DFT results

PdNi3 in R-3m, (11-20) surface, 5.1 Å film by PBEsol+DMFT => largest lasting moment of a d shell in the paramagnet 0.790 μB, largest instantaneous moment of a d shell 1.043 μB, mass enhancement of the quasiparticles 3.612
InMn4Nb in F-43m, substitutional mercury on the indium site, 1 in 4 by PBEsol+DMFT => largest lasting moment of a d shell in the paramagnet 0.973 μB, largest instantaneous moment of a d shell 2.227 μB
Ba2FeO6Sr in I4/m, substitutional chlorine on the oxygen site (site 1 of 2), 1 in 24 by PBEsol+DMFT => largest lasting moment of a d shell in the paramagnet 2.729 μB, largest instantaneous moment of a d shell 3.022 μB
Fe3Ga in Pm-3n by PBEsol+DMFT => largest lasting moment of a d shell in the paramagnet 1.712 μB, largest instantaneous moment of a d shell 2.321 μB
Fe3GeTe2 (FGT) in P6_3/mmc, two-dimensional crystal, 2 layers by PBEsol+DMFT => largest lasting moment of a d shell in the paramagnet 1.886 μB, largest instantaneous moment of a d shell 2.384 μB, mass enhancement of the quasiparticles 3.440
CrF6MgRb in P312, (11-20) facet, 10.5 Å film by PBEsol+DMFT => largest lasting moment of a d shell in the paramagnet 2.930 μB, largest instantaneous moment of a d shell 3.011 μB
MgMnO2 in C2/m by PBEsol+DMFT => largest lasting moment of a d shell in the paramagnet 4.845 μB, largest instantaneous moment of a d shell 4.861 μB
CoPS in Pmn21 by PBEsol+DMFT => largest lasting moment of a d shell in the paramagnet 0.024 μB, largest instantaneous moment of a d shell 1.285 μB
FeGeHf in I4/mmm, (100) facet, 3.7 Å film by PBEsol+DMFT => largest lasting moment of a d shell in the paramagnet 1.106 μB, largest instantaneous moment of a d shell 2.025 μB, mass enhancement of the quasiparticles 1.932
FeRu5Sc6 in Immm by PBEsol+DMFT => largest lasting moment of a d shell in the paramagnet 1.850 μB, largest instantaneous moment of a d shell 2.269 μB
Co3Si in Cmcm by PBEsol+DMFT => largest lasting moment of a d shell in the paramagnet 0.878 μB, largest instantaneous moment of a d shell 1.611 μB, mass enhancement of the quasiparticles 2.046
Mn2As (dimanganese arsenide) in F-43m, (110) facet, 5.8 Å film by PBEsol+DMFT => largest lasting moment of a d shell in the paramagnet 3.254 μB, largest instantaneous moment of a d shell 3.476 μB